First-principles data

We ran DFT (r2SCAN) on the (001) surface of RuInO4 (space group P2/c) (5.2 Å film) (remark: not the ground state) and found that its ionisation energy is 5.72 eV.

When an I_S center (next to 2 Sn and 1 Zr) in monoclinic ZrSn₃S₄Se₄ (space group C2/m) (1 out of 8) is calculated with DFT-PBEsol, the average DOS within approximately ±0.4 eV of the Fermi level is 0.208 states/eV per atom.

We ran r2SCAN+rVV10+SOC on the (110) surface of Rb2CaBr4 (space group C2/m) (8.2 Å film) and found that its ionisation energy is 6.61 eV.

We ran hybrid DFT (HSE06) on the (100) surface of Ca2IrPdZn (space group Imm2) (6.2 Å film) (remark: doubtful) and found that its electron work function is 3.38 eV.

When the (0001) surface of YAgSSe (space group R-3m) (10.9 Å film) is calculated with r2SCAN+D3(BJ), the surface energy is 0.45 J/m^2.

We ran HSE06+D3(BJ) on a two-dimensional structure of monoclinic NbNi₂Te₂Se (space group P2₁/m) (1-layer) and found that its computed E_gap is 0.00 eV.

We ran r2SCAN+D3(BJ) on monoclinic PdNb₂Se₅S (space group Cm) and found that its average DOS within approximately ±0.4 eV of the Fermi level is 0.172 states/eV per atom and its mixing energy relative to PdNb₂S₆ and PdNb₂Se₆ in the C2/m structure is -0.455 meV atom⁻¹.

When a (11-20) slab of rhombohedral MgHf₂C (space group R-3m) (9.8 Å thin film) is calculated with SevenNet-0 (machine-learned potential), the surface energy is 1.67 J/m^2.

We ran PET-OMat-S (machine-learned potential) on a neutral Al vacancy in Hf4ZnAlN2 (space group P-6m2) (32-atom cell, from the pure elements) and found that its defect formation enthalpy ΔHf is 2.81 eV.

We ran DFT-PBEsol on the (101) surface of Sc5Zn4Al (space group P4/mmm) (9.7 Å film) and found that its average DOS within approximately ±0.2 eV of the Fermi level is 1.090 states/eV per atom.

When a C_As center in orthorhombic Ga₃Al₃As₂Sb₄ (space group Pmm2) (1 out of 8) is calculated with DFT (LDA) (remark: doubtful: it includes the strain energy of another functional's geometry), the substitution energy E_sub is 2.23 eV.

When orthorhombic VW₃ (space group Immm) is calculated with OFR2 (remark: doubtful: the average over energy may be far from the value at the Fermi level itself, and can even change the other way), the average DOS within approximately ±0.4 eV of the Fermi level is 0.462 states/eV per atom.

We ran N12 on a (101) slab of tetragonal Hf₅VRu₄ (space group P4/mmm) (12.6 Å thin film) (remark: not the ground state; doubtful) and found that its electron work function is 3.45 eV.

We ran DFT (r2SCAN) on MoW2FeS4 (space group P-1) and found that its formation energy is -0.58 eV atom⁻¹.

When the (10-10) surface of IrCo5 (space group P-62m) (3.8 Å film) is calculated with DFT (r2SCAN), the electron work function is 4.46 eV.

We ran PBEsol+DMFT on FeGe2 (space group I4/mcm) and found that its largest persistent d-electron local moment in the paramagnet is 0.773 μ_B and its largest instantaneous d-shell magnetic moment is 1.822 μ_B.

We ran r2SCAN+SOC on a (100) slab of tetragonal CaAu₄Cd₂ (space group I4/mmm) (10.6 Å thin film) and found that its computed E_gap is 0.00 eV.

We ran MEAM (force field) on rhombohedral V₇Co₆ (space group R-3m) and found that its elastic constant C44 is 58.24 GPa, its VRH Poisson's ratio is 0.318, its polycrystalline longitudinal elastic wave velocity vl is 5.937 km/s, its S-wave velocity of the polycrystalline material is 3.065 km/s and its θD from elastic constants is 443.1 K.

We ran rVV10 on a V_Se⁰ center (next to 3 Ti) in trigonal TiMo₃Se₂Te₆ (space group P3m1) (36-atom supercell) (remark: doubtful: a reported test of magnetic order or of stability may not show what is said of it) and found that its average DOS within approximately ±0.4 eV of the Fermi level is 0.210 states/eV per atom.

We ran hybrid DFT (HSE06) on a Fe_Bi center in cubic Ba₂SnBiO₆ (space group Fm-3m) (1 out of 4) and found that its average DOS within approximately ±0.4 eV of the Fermi level is 0.068 states/eV per atom, its degree of spin polarisation around EF is -11.11 %, its total spin moment per cell is 4.707 μ_B and its largest local magnetic moment (spin contribution) is 4.200 μ_B.

When a Zn_Se⁰ center (site 2 of 3) in triclinic ordered ZnS₀.₅Se₀.₅ (space group P1) (36-atom supercell) is calculated with r2SCAN+D4, the largest local magnetic moment (spin contribution) is 0.246 μ_B.

We ran SevenNet-l3i5 (machine-learned potential) on Hf2NbVN4 (space group Cm) and found that its cell volume per atom is 10.8 Å³ per atom.

When the (111) surface of Cu2P (space group Fm-3m) (9.4 Å film) is calculated with DFT (LDA), the electron work function is 4.97 eV.

When the (010) surface of Ta5Mo (space group Cmmm) (13.8 Å film) is calculated with r2SCAN+rVV10+SOC, the average DOS within approximately ±0.2 eV of the Fermi level is 1.190 states/eV per atom.